First-principles data

compound, symmetry, system, method, unit cell dimension a [Å], b [Å], lattice parameter c [Å], theoretical density [g/cm^3], mean nearest-neighbor separation [Å], shortest bond length from Ni to its first coordination sphere [Å]
NiPdPt2Si4, "Pm, #6", -1% [001] uniaxial strain, GGA-PBE, 5.514, 3.565, 5.896, 9.563, 2.390, 2.359